DFT results

r²SCAN gives diffusion of the Si self-interstitial along the coincidence interface of B20 CoSi(001) with N-terminated TiN(111) (matched at 6:15 surface cells, rotated by 0°, TiN strained by 1.5% and -2.4%) (remark: this method missed its lab check; an idealized interface; the defect's lowest form includes an antisite, and might come apart; the host has moments that may be an artifact; not relaxed in its magnetic state; r2SCAN probably overstates its magnetism; the interface was relaxed in a higher electronic state) a segregation energy from the same defect in bulk CoSi (negative if bound) of -5.97 eV.